First-principles data

r2SCAN-L gives trigonal Al₈LaCa₃ (space group P3m1, trigonal) an electronic DOS in a window of about ±0.4 eV centered on the Fermi energy of 0.515 states/eV per atom.
optB86b-vdW gives monoclinic InZnPd₁₀ (space group C2/m, monoclinic) an electronic DOS in a window of about ±0.4 eV centered on the Fermi energy of 1.065 states/eV per atom.
r2SCAN predicts that tetragonal ordered Ta₀.₂Nb₀.₈ (space group I4/m, tetragonal) has an electronic DOS in a window of about ±0.4 eV centered on the Fermi energy of 1.358 states/eV per atom.
SCAN gives orthorhombic ordered Ga₂.₅Al₀.₅N₂Sb (space group Pmm2, orthorhombic) an electronic DOS in a window of about ±0.4 eV centered on the Fermi energy of 0.134 states/eV per atom.
PBEsol predicts that tetragonal Al₃CuRu₂ (space group P4/mmm, tetragonal) has an electronic DOS in a window of about ±0.4 eV centered on the Fermi energy of 0.418 states/eV per atom and an ω_max(Γ) of the simulation cell of 385.0 cm⁻¹.
HSE06 gives hexagonal W₂VN₃ (space group P6̄2c, hexagonal) an electronic DOS in a window of about ±0.4 eV centered on the Fermi energy of 0.406 states/eV per atom.
TPSS predicts that orthorhombic InTi (space group Pmma, orthorhombic) has an electronic DOS in a window of about ±0.4 eV centered on the Fermi energy of 1.089 states/eV per atom.
r2SCAN predicts that tetragonal TaZrN (space group P4/nmm, tetragonal) has an electronic DOS in a window of about ±0.4 eV centered on the Fermi energy of 0.420 states/eV per atom.
LDA predicts that rhombohedral Rh₃IrYCa (space group R3m, rhombohedral) has an electronic DOS in a window of about ±0.4 eV centered on the Fermi energy of 0.850 states/eV per atom.
WC predicts that cubic AlTi₃C (space group Pm3̄m, cubic) has an electronic DOS in a window of about ±0.4 eV centered on the Fermi energy of 0.683 states/eV per atom.
LDA gives cubic germanium diarsenide (space group Pa3̄, cubic) an electronic DOS in a window of about ±0.4 eV centered on the Fermi energy of 0.356 states/eV per atom.
HSE06 predicts that tetragonal ordered Ba₀.₂₅Sr₀.₇₅NiSi (space group I4mm, tetragonal) has an electronic DOS in a window of about ±0.4 eV centered on the Fermi energy of 0.515 states/eV per atom.
WC gives tetragonal ordered TaGe₀.₅Si₁.₅ (space group P4/nmm, tetragonal) (same cell size and shape as W₂GeSi₃) an electronic DOS in a window of about ±0.4 eV centered on the Fermi energy of 0.275 states/eV per atom.
AM05 gives cubic W₂PbBaO₆ (space group Fm3̄m, cubic) an electronic DOS in a window of about ±0.4 eV centered on the Fermi energy of 0.371 states/eV per atom and an ω_max(Γ) of the simulation cell of 713.5 cm⁻¹.
HSE06 predicts that orthorhombic NiNbB₄ (space group Cmmm, orthorhombic) (same cell size and shape as ZrNiB₄) has an electronic DOS in a window of about ±0.4 eV centered on the Fermi energy of 0.274 states/eV per atom.
vdW-DF-cx predicts that tetragonal CuRh₂Hf₃ (space group P4/mmm, tetragonal) has an electronic DOS in a window of about ±0.4 eV centered on the Fermi energy of 0.767 states/eV per atom.
r2SCAN gives rock-salt hafnium nitride (space group Fm3̄m, cubic) an electronic DOS in a window of about ±0.4 eV centered on the Fermi energy of 0.292 states/eV per atom.
HSE06 predicts that hexagonal GaFe₃Si₂ (space group P6/mmm, hexagonal) has an electronic DOS in a window of about ±0.4 eV centered on the Fermi energy of 0.279 states/eV per atom and a maximum site-projected spin moment of 2.619 μ_B.
SCAN predicts that Ba3InO (space group Pm-3m) has an electronic DOS in a window of about ±0.4 eV centered on the Fermi energy of 0.754 states/eV per atom.
r2SCAN gives Hf6SeS5 (space group P-62m) an electronic DOS in a window of about ±0.4 eV centered on the Fermi energy of 0.297 states/eV per atom, an ω_max(Γ) of the simulation cell of 337.0 cm⁻¹ and an alloy formation enthalpy from the P63/mmc parent compounds HfSe and HfS of 9.609 meV atom⁻¹.
HSE06 gives trigonal Nb₅TaS₆ (space group P3̄1m, trigonal) ((0001)-plane biaxial strain: +2%) an electronic DOS in a window of about ±0.4 eV centered on the Fermi energy of 0.502 states/eV per atom and an average in-plane stress (tensile positive) of 6.331 GPa.
r2SCAN predicts that Hf7TiN4 (space group Imm2) has an electronic DOS in a window of about ±0.4 eV centered on the Fermi energy of 0.394 states/eV per atom and an ω_max(Γ) of the simulation cell of 570.7 cm⁻¹.
PBEsol predicts that hexagonal Cd₂La (space group P6/mmm, hexagonal) has an electronic DOS in a window of about ±0.4 eV centered on the Fermi energy of 0.692 states/eV per atom.
PBEsol gives tetragonal ordered ZrHfSi₀.₂₅Ge₀.₇₅ (space group I4mm, tetragonal) (same cell size and shape as Zr₄Ti₄SiGe₃) an electronic DOS in a window of about ±0.4 eV centered on the Fermi energy of 0.593 states/eV per atom.